First-principles data

MACE-MPA-0 (machine-learned potential) run on trigonal SiGe3O8 in P3 (remark: doubtful: the cell and its end members may not have kept one structure) finished: SiO2–GeO2 mixing energy (P6322 endmembers as reference) = 4.003 meV/atom
rev-vdW-DF2 run on trigonal Hf3S2Se3Te in P3m1, V_Te[0] center, vs. pure elements, 36 atoms/cell (remark: doubtful: it includes the strain energy of another functional's geometry) finished: defect formation enthalpy ΔH_f = 2.9 eV
PET-MAD-S 1.6 (machine-learned potential) run on C14 ZrAl2 in P63/mmc, (10-10) surface, 4.6 Å film finished: surface energy γ = 1.8 J m⁻²
AM05 run on Al4SnO8 in C2/m, Pb substituting for Al (6-fold site), 12.5% Pb (remark: doubtful) finished: net spin magnetisation per cell = 0.438 μ_B, maximum local spin moment = 0.118 μ_B
PBE+D3 run on wurtzite GaP(10-10) surface in P63mc, t_film = 10.0 Å finished: valence band maximum below the vacuum level = 5.1 eV; vs observed: GaP (F-43m): ionisation energy 6.05 eV
DFT-PBEsol run on beta-WP2(010) surface, t_film = 16.7 Å finished: surface energy γ = 1.7 J m⁻²
BLYP run on CoPd in C2/m finished: DOS near E_F (about ±0.2 eV) = 1.144 states/eV per atom, mean Fermi velocity ⟨v_F⟩ = 2.734 10⁵ m/s, spin polarization around the Fermi energy = -79.12 %, maximum local spin moment = 1.848 μ_B; vs observed: CoPd (phase not stated): ordered moment 1.97 μB (for Co, neutron diffraction)
DFT-PBE run on orthorhombic SnSiGe2 in Pmn21 finished: DOS near E_F (about ±0.4 eV) = 0.049 states/eV per atom
vdW-DF-cx run on trigonal AlGaNAs in P3m1 finished: DOS near E_F (about ±0.4 eV) = 0.140 states/eV per atom
DFT-PBEsol run on IrCo5 in Cmmm, (010) surface, 5.3 Å film finished: surface energy γ = 3.1 J m⁻²
DFT-PBEsol run on cubic SrF2(110) surface in Fm-3m, t_film = 8.2 Å finished: valence band maximum below the vacuum level = 6.6 eV; vs observed: SrF2 (Fm-3m): ionisation energy 10.96 eV (printed as work function, Fermi energy plus half the gap)
DFT-r2SCAN run on cubic AcH2 in Fm-3m, F_H center, sublattice concentration 1/32 finished: lattice constant a = 5.920 Å, ⟨d_NN⟩ (dopant site, 4-fold coordination) = 2.606 Å, volume change per atom = 0.198 %